First-principles data

r2SCANh, of the electrons alone, at long wavelengths predicts that ordered Cd0.25Zn0.75O (P3m1, trigonal) has a birefringence of 0.053 and a refractive index of 2.109.
Experimentally, Cu3AsS4 (enargite, Pmn21) has a refractive index of 2.82 (least principal value). HSE06, of the electrons alone, at long wavelengths predicts that Cu3AsS4 (P-43m, cubic) has a birefringence of 0.000 and a refractive index of 2.960.
HSE06, on the structure from r2SCAN, of the electrons alone, at long wavelengths gives Gd3FeO6 (Cmc21, orthorhombic) a birefringence of 0.045 and a refractive index of 2.017.
HSE06, of the electrons alone, at long wavelengths gives CuTaO3 (R-3c) a birefringence of 0.013 and a refractive index of 2.427.
r2SCAN, of the electrons alone, at long wavelengths gives BZT (Ba3ZnTa2O9) a birefringence of 0.019 and a refractive index of 2.113.
HSEsol, of the electrons alone, at long wavelengths gives ordered AlSb0.5P0.5 (P-4m2, tetragonal) a birefringence of 0.043 and a refractive index of 2.966.
r2SCAN, of the electrons alone, at long wavelengths gives NaBiTe2 (Fd-3m, cubic) a birefringence of 0.000 and a refractive index of 3.467.
r2SCAN, of the electrons alone, at long wavelengths predicts that ScSbS3 (P21/m) has a birefringence of 0.728 and a refractive index of 2.856.
HSE06, of the electrons alone, at long wavelengths gives Li2ZnGeO4 (Pc, monoclinic) a birefringence of 0.026 and a refractive index of 1.717.
r2SCAN, of the electrons alone, at long wavelengths predicts that BaAl4O7 (C2/c, monoclinic) has a birefringence of 0.035 and a refractive index of 1.650.
HSE06, of the electrons alone, at long wavelengths predicts that BaLa4Ti4O15 (P3c1, trigonal) has a birefringence of 0.149 and a refractive index of 2.208.
Experimentally, Sc2Si2O7 (C2/m) has a refractive index of 1.756 (thortveitite, single crystal, at 589 nm, least principal value). r2SCAN, of the electrons alone, at long wavelengths predicts that thortveitite (Sc2Si2O7) (C2/m, monoclinic) has a birefringence of 0.077 and a refractive index of 1.826.